Calculated properties

DFT-r2SCAN gives RhAsP (P2₁/c, no. 14) a mean onsite force constant of the rhodium atoms of 297 N/m, a mean onsite force constant of the arsenic atoms of 202 N/m and a mean onsite force constant of the phosphorus atoms of 233 N/m.

DFT-r2SCAN gives CdZnGe2P4 (I-4) a mean onsite force constant of the cadmium atoms of 112 N/m, a mean onsite force constant of the zinc atoms of 102 N/m, a mean onsite force constant of the germanium atoms of 208 N/m and a mean onsite force constant of the phosphorus atoms of 185 N/m.

DFT-r2SCAN gives Hf₅ZnSb₃ (P6₃/mcm, no. 193) a mean onsite force constant of the hafnium atoms of 159 N/m, a mean onsite force constant of the zinc atoms of 135 N/m and a mean onsite force constant of the antimony atoms of 160 N/m.

r2SCAN+rVV10 predicts that SrAg₂SiSe₃S (P1, no. 1) has a mean onsite force constant of the silver atoms of 53 N/m, a mean onsite force constant of the strontium atoms of 45 N/m, a mean onsite force constant of the silicon atoms of 258 N/m, a mean onsite force constant of the selenium atoms of 122 N/m and a mean onsite force constant of the sulfur atoms of 132 N/m.

DFT-r2SCAN predicts that Na10SrSn12 (I-43m) has a mean onsite force constant of the sodium atoms of 20 N/m, a mean onsite force constant of the strontium atoms of 89 N/m and a mean onsite force constant of the tin atoms of 76 N/m.

r2SCAN+U gives CaMnFeF6 (P42nm) a mean onsite force constant of the calcium atoms of 166 N/m, a mean onsite force constant of the manganese atoms of 160 N/m, a mean onsite force constant of the iron atoms of 180 N/m and a mean onsite force constant of the fluorine atoms of 93 N/m.

r2SCAN+rVV10 predicts that MnSnTe₂ (R3̄m, no. 166) has a mean onsite force constant of the manganese atoms of 46 N/m, a mean onsite force constant of the tin atoms of 48 N/m and a mean onsite force constant of the tellurium atoms of 60 N/m.

r2SCAN+rVV10 gives Sr3Bi2Se6 (R-3m) a mean onsite force constant of the strontium atoms of 83 N/m, a mean onsite force constant of the bismuth atoms of 80 N/m and a mean onsite force constant of the selenium atoms of 74 N/m.

r2SCAN+U gives hollandite-type MnO₂ a mean onsite force constant of the manganese atoms of 457 N/m and a mean onsite force constant of the oxygen atoms of 261 N/m.

DFT-r2SCAN predicts that Sc4GeSe3 (I4/mmm) has a mean onsite force constant of the scandium atoms of 97 N/m, a mean onsite force constant of the germanium atoms of 154 N/m and a mean onsite force constant of the selenium atoms of 123 N/m.

r2SCAN+U+rVV10 predicts that ZnCr₂F₁₂ (P1̄, no. 2) has a mean onsite force constant of the zinc atoms of 163 N/m, a mean onsite force constant of the chromium atoms of 689 N/m and a mean onsite force constant of the fluorine atoms of 165 N/m.

DFT-r2SCAN gives NaEuAsS₄ (Ama2, no. 40) a mean onsite force constant of the sodium atoms of 33 N/m, a mean onsite force constant of the europium atoms of 69 N/m, a mean onsite force constant of the arsenic atoms of 299 N/m and a mean onsite force constant of the sulfur atoms of 108 N/m.